{"formula": "bismuth antimonate", "sg": "Cmmm, No. 65", "case": "under uniaxial strain of +1.6% in the [010] direction", "xc": "GGA-PBE", "maximum first-shell bond length around antimony [Å]": 2.102, "mean ε_trans [%]": -0.153}
{"formula": "In2GaAlSb4", "sg": "Pmm2, No. 25", "case": "under uniaxial strain of +1% in the [010] direction", "xc": "LDA", "maximum first-shell bond length around antimony [Å]": 2.785, "mean ε_trans [%]": -0.278}
{"formula": "NaSb", "sg": "P21/c, No. 14", "case": "under uniaxial strain of +1.5% in the [100] direction", "xc": "GGA-PBE", "maximum first-shell bond length around antimony [Å]": 3.432, "mean ε_trans [%]": -0.494}
{"formula": "ScPb2SbO6", "sg": "Imm2, No. 44", "case": "biaxially strained by -0.8% in the (100) plane", "xc": "GGA-PBE", "maximum first-shell bond length around antimony [Å]": 2.026, "strain perpendicular to the (100) plane [%]": 0.491}
{"formula": "Bi3Sb", "sg": "Cm, No. 8", "case": "under uniaxial strain of +0.75% in the [100] direction", "xc": "GGA-PBE", "maximum first-shell bond length around antimony [Å]": 3.034}
{"formula": "BaSrSb4O12", "sg": "P2/m", "case": "+0.75% uniaxial strain along [100]", "xc": "GGA-PBEsol", "maximum first-shell bond length around antimony [Å]": 2.025, "mean ε_trans [%]": -0.270}
{"formula": "InAlAsSb", "sg": "Pmm2, No. 25", "xc": "GGA-PBE", "maximum first-shell bond length around antimony [Å]": 2.815}
{"formula": "Ni2GaSb", "sg": "Pmn21, No. 31", "case": "biaxially strained by +2.4% in the (001) plane", "xc": "GGA-PBEsol", "maximum first-shell bond length around antimony [Å]": 2.641, "strain perpendicular to the (001) plane [%]": -4.108}
{"formula": "GaIn3Sb4", "sg": "Amm2", "xc": "GGA-PBEsol", "maximum first-shell bond length around antimony [Å]": 2.836}
{"formula": "CaHfAl5Sb5", "sg": "Cm", "case": "+1% biaxial strain in the (010) plane", "xc": "GGA-PBEsol", "maximum first-shell bond length around antimony [Å]": 3.675, "strain perpendicular to the (010) plane [%]": -0.906}
{"formula": "NbSbO5", "sg": "Cc, No. 9", "case": "biaxially strained by -0.8% in the (001) plane", "xc": "GGA-PBE", "maximum first-shell bond length around antimony [Å]": 2.066, "strain perpendicular to the (001) plane [%]": 0.590}
{"formula": "Ge2Sb2Se2Te3", "sg": "Cm, No. 8", "case": "biaxially strained by +1.2% in the (001) plane", "xc": "GGA-PBEsol", "maximum first-shell bond length around antimony [Å]": 3.088, "strain perpendicular to the (001) plane [%]": -0.590}